compound & system & theory & shortest nonbonded distance from adsorbate Cl to surface Se [Å] & largest change in Si-Cl bond length on adsorption [Å] & largest change in Si-H bond length on adsorption [Å] \\
\hline
SiHCl3 adsorbed on a free monolayer of WSe2 & coverage 0.66 per nm², intact & r²SCAN+rVV10 & 3.83 & 0.002 & 0.000 \\